Simulation summary

Calculations on the (110) MnCo4Al5 surface (P4/mmm, tetragonal) (4.0 Å film) with optPBE-vdW yield an average DOS within approximately ±0.2 eV of the Fermi level of 1.177 states/eV per atom, a DOS spin polarization near EF of -33.80 % and a largest local spin magnetic moment μ_spin of 2.797 μ_B. With r²SCAN+SOC, we obtain for the (110) Sr2CaBN3 surface (P4/mmm, tetragonal) (10.4 Å film) a CBM depth below vacuum of 1.38 eV. With DFT-PBEsol, we obtain for FrLuS2 (R-3m, rhombohedral) an average volume per atom of 27.4 Å³/atom. With PET-OMat-S (machine-learned potential), we obtain for the (010) surface of Co4Ni (Immm) (7.0 Å film) an E_surf of 2.57 J/m2. Calculations on ScO2 (C2/m, monoclinic) with mBEEF yield a calculated largest spacing between adjacent energy levels near the Fermi level of 4.144 eV and a calculated highest occupied to lowest unoccupied eigenvalue gap of 4.144 eV. Calculations on PdNiCu2 (R-3m, rhombohedral) with SevenNet-l3i5 (machine-learned potential) yield an elastic tensor component C44 of 47.14 GPa, a Poisson's ratio from the Hill-averaged bulk and shear moduli of 0.367, a polycrystalline longitudinal elastic wave velocity vl of 5.146 km s⁻¹, a polycrystalline shear wave velocity of 2.356 km s⁻¹ and a Debye temperature from elastic constants of 339.3 K. Calculations on Ni3Cu (P4/mmm, tetragonal) with DFT (r2SCAN) yield an average DOS within approximately ±0.2 eV of the Fermi level of 0.962 states/eV per atom, an average band velocity magnitude at EF of 3.039 10⁵ m/s, a DOS spin polarization near EF of -67.38 % and a largest local spin magnetic moment μ_spin of 0.777 μ_B. Calculations on S_O (2-fold site) in CaGa2As2O7 (R32, rhombohedral) (1 in 21) with DFT (LDA) (remark: doubtful: it includes the strain energy of another functional's geometry) yield a substitutional energy of 2.77 eV. With PET-OMat-S (machine-learned potential), we obtain for the (10-11) surface of Mn3Ge2 (R-3m) (12.6 Å film) an E_surf of 1.47 J/m2. With MS0, we obtain for Ta substituting for Ag in delafossite AgAlO2 (R-3m) (1 in 7) a net spin magnetisation per cell of 1.999 μ_B. With hybrid DFT (HSE06), we obtain for a neutral Al-on-As antisite (site 1 of 5) in Ga5Al2As5Sb2 (P1) (28-atom cell, from the pure elements) (remark: doubtful: it includes the strain energy of another functional's geometry) a formation energy of 2.76 eV. Calculations on O_N (site 6 of 7) in HfTi3Cr3N7 (I4mm, tetragonal) (14.3% O) with hybrid DFT (HSE06) (remark: not the ground state) yield a net spin magnetisation per cell of 9.046 μ_B and a largest local spin magnetic moment μ_spin of 3.158 μ_B.